{"formula": "Pt8Ag", "sg": "I4/mmm", "case": "neutral Pt vacancy (next to 10 Pt), 27-atom cell", "xc": "PBEsol", "electronic density of states near the Fermi level (within about 0.4 eV) [states/eV per atom]": 1.215}
{"formula": "tetragonal ordered Hf0.2Zr0.2Ti0.6N", "sg": "I4mm", "case": "C-on-N substitution (next to 1 Hf, 4 Ti and 1 Zr), doped with 20% carbon", "xc": "HSE06", "electronic density of states near the Fermi level (within about 0.4 eV) [states/eV per atom]": 0.289}
{"formula": "trigonal CaZnIn", "sg": "P31m", "case": "Ga-on-Zn substitution, 1 out of 9", "xc": "BEEF-vdW", "electronic density of states near the Fermi level (within about 0.4 eV) [states/eV per atom]": 0.546}
{"formula": "orthorhombic Sr4CrMoO8", "sg": "Cmmm", "xc": "AM05", "electronic density of states near the Fermi level (within about 0.4 eV) [states/eV per atom]": 0.286, "spin polarisation of the electronic states near the Fermi level [%]": -65.07, "largest local magnetic moment (spin contribution) [Bohr magnetons]": 2.377}
{"formula": "tetragonal TaWMo3", "sg": "I4mm", "case": "Zr-on-W substitution, 1 out of 5", "xc": "MS0", "electronic density of states near the Fermi level (within about 0.4 eV) [states/eV per atom]": 0.446}
{"formula": "Mg3Co4Si4", "sg": "I-43m", "case": "Cd substituting for Mg, 1 in 12", "xc": "HSE06", "electronic density of states near the Fermi level (within about 0.4 eV) [states/eV per atom]": 0.287}
{"formula": "rhombohedral LaVO3", "sg": "R-3c", "case": "Zr-on-La substitution, 1 out of 6", "xc": "PBEsol", "remark": "not the ground state; doubtful", "electronic density of states near the Fermi level (within about 0.4 eV) [states/eV per atom]": 0.450, "spin polarisation of the electronic states near the Fermi level [%]": 83.34, "net spin magnetic moment per cell [Bohr magnetons]": 13, "largest local magnetic moment (spin contribution) [Bohr magnetons]": 1.592}
{"formula": "Ca2IrPt3Al4", "sg": "C222", "case": "Ga substituting for Al (site 1 of 3), 1 in 12", "xc": "SOGGA11", "electronic density of states near the Fermi level (within about 0.4 eV) [states/eV per atom]": 0.403}